crystal  symmetry  system  theory  result
SnSeTe  C2/m  +0.5% biaxial strain in the (100) plane  PBEsol  total energy per atom referenced to zero strain 0.098 meV atom⁻¹; average in-plane stress (tensile positive) 0.176 GPa
Y₂AuMg  Fm-3m, No. 225  +2% (111) biaxial strain  PET-OMat-S (machine-learned potential)  total energy per atom referenced to zero strain 6.290 meV atom⁻¹; average in-plane stress (tensile positive) 2.008 GPa
BiInSb₂Te₆  Imm2, No. 44  sheared by +3.6% between the [001] and [010] axes  PET-OMat-S (machine-learned potential)  total energy per atom referenced to zero strain -0.047 meV atom⁻¹; shear component of the stress tensor 0.051 GPa
TiSn₃O₈  Immm, No. 71  -1% (001) biaxial strain  rigid-ion Morse (force field)  total energy per atom referenced to zero strain 3.941 meV atom⁻¹; average in-plane stress (tensile positive) -5.588 GPa